Calculated properties

| formula | space group | functional | shear modulus μ [GPa] | Young's modulus [GPa] | Poisson's ratio | density [g/cc] | K [GPa] | universal anisotropy index A^U |
|---|---|---|---|---|---|---|---|---|
| tetragonal NaBiCr₂O₈ (sodium bismuth chromium oxide) | I4̄m2 | DFT-r2SCAN | 26.6 | 71.6 | 0.35 | 4.66 | 75.3 | 5.0 |